Calculated properties

Cr [Pm-3n], substitutional titanium (14-fold site), 1 in every 32 substituted
functional: DFT (PBEsol)
near-Fermi-level density of states (DOS, window half-width ≈ 0.4 eV): 0.806 states/eV per atom

ZrTiSn<sub>2</sub>S<sub>8</sub> [P2/m], arsenic-on-sulfur substitution (next to 2 Sn and 1 Zr), 1 in every 16 substituted
functional: r²SCAN+D3(BJ)
near-Fermi-level density of states (DOS, window half-width ≈ 0.4 eV): 0.243 states/eV per atom

MgZrCu4 [F-43m]
functional: r2SCAN meta-GGA
near-Fermi-level density of states (DOS, window half-width ≈ 0.4 eV): 0.451 states/eV per atom

D022 TaPd<sub>3</sub> [I4/mmm], tin-on-palladium substitution (site 2 of 2), 1 in every 27 substituted
functional: SCAN+rVV10
near-Fermi-level density of states (DOS, window half-width ≈ 0.4 eV): 0.436 states/eV per atom

Au<sub>2</sub>AgSn<sub>4</sub> [R-3m], gallium-on-tin substitution (4-fold site), dopant: Ga, 25%
functional: HSE06 hybrid DFT
near-Fermi-level density of states (DOS, window half-width ≈ 0.4 eV): 0.317 states/eV per atom

Y<sub>7</sub>Pd<sub>2</sub>Se<sub>2</sub> [Imm2]
functional: HSE06 hybrid DFT
near-Fermi-level density of states (DOS, window half-width ≈ 0.4 eV): 0.652 states/eV per atom

Mn3Sn [P63/mmc], Be substituting for Sn, 1 in 6
functional: HSEsol
near-Fermi-level density of states (DOS, window half-width ≈ 0.4 eV): 0.496 states/eV per atom
spin polarization around the Fermi energy: -55.19 %
net spin magnetic moment per cell: 74.9 μB
maximum local spin moment: 4.250 μB

MgSc<sub>2</sub>Zn [P4mm], aluminum-on-zinc substitution, 1 in every 8 substituted
functional: r²SCAN+rVV10
near-Fermi-level density of states (DOS, window half-width ≈ 0.4 eV): 0.857 states/eV per atom

anti-CdI2-type Ta<sub>2</sub>C
functional: DFT (PBEsol)
near-Fermi-level density of states (DOS, window half-width ≈ 0.4 eV): 0.288 states/eV per atom

HfZrCu<sub>6</sub> [Pmm2], neutral zirconium-site vacancy, simulation box of 32 atoms
functional: r2SCAN meta-GGA
near-Fermi-level density of states (DOS, window half-width ≈ 0.4 eV): 0.476 states/eV per atom

Fe3Si [Fm-3m], Pt substituting for Si, 1 in 8
functional: r2SCAN meta-GGA
near-Fermi-level density of states (DOS, window half-width ≈ 0.4 eV): 0.735 states/eV per atom
spin polarization around the Fermi energy: -45.86 %
net spin magnetic moment per cell: 55.97 μB
maximum local spin moment: 2.699 μB

Au<sub>8</sub>CuSn<sub>2</sub> [Immm]
functional: MS-B86bl
near-Fermi-level density of states (DOS, window half-width ≈ 0.4 eV): 0.314 states/eV per atom